Computed values

When substitutional Pb on the Bi site (site 3 of 4) in Bi4BrI3 (Cm) (1/12 substitution) is calculated with B3LYP, the calculated gap between filled and empty levels is 0.856 eV, the net spin moment of the cell is 1 μB and the largest spin moment on one atom is 0.274 μB.